Computed values

Compound & Symmetry & Theory & Modulus of elasticity in shear [GPa] & Young's modulus [GPa] & Poisson's ratio σ & Density ρ [g/cc] & Bulk modulus of elasticity [GPa] & A^U \\
\hline
Nb$_3$Rh$_2$Pt & P4/mmm & DFT-r2SCAN & 90.4 & 241 & 0.33 & 11.9 & 241 & 1.7 \\
Tm$_5$Ir$_2$ & C2/c & DFT-r2SCAN & 27.2 & 73.2 & 0.35 & 11.8 & 79.1 & 0.61 \\